Q: What does PBEsol ΔSCF on r²SCAN+rVV10 geometries give for a surface Zn atom (bonded to 3 O, and to O of the adsorbate; 0.1 Å above the adsorbate-free surface's top heavy atom; one of 2 alike) beside the adsorbed product of the step MoO2Cl* → MoO2* + Cl* (earlier: MoO2Cl2 dissociates at its bond to Cl) on pristine (10-10)-oriented slab of wurtzite-phase ZnO (coverage 0.75 per nm²) (remark: its lab check passed, but had no case like this; the product may have lower forms)?
A: The core-level Zn 2p3/2 binding-energy shift (relative to the substrate's own line) is -0.04 eV.